Calculated properties

* MgZn6S6Se (R3m), +2% biaxial strain in the (0001) plane: PBEsol conduction-band effective mass 0.16 mₑ
* triclinic C16H16N2O4 (P-1): r2SCAN (remark: doubtful) conduction-band effective mass 4.22 mₑ
* monoclinic HgSnPbSe3 (P21/m): mBJ conduction-band effective mass 0.27 mₑ
* layered NbLiO2, uniaxial strain ∥ [11-20]: -1.2%: TASK conduction-band effective mass 1.33 mₑ